When Rh [Fm-3m] (in compression along [100], other stresses relaxed) is calculated with r2SCAN (remark: past the first instability in r2SCAN), the Rh–Rh bond length (most elongated bond, 12% compressive strain) is 2.833 Å, the Rh–Rh bond length (most elongated bond, 13% compressive strain) is 2.852 Å and the Rh–Rh bond length (most elongated bond, 14% compressive strain) is 2.874 Å.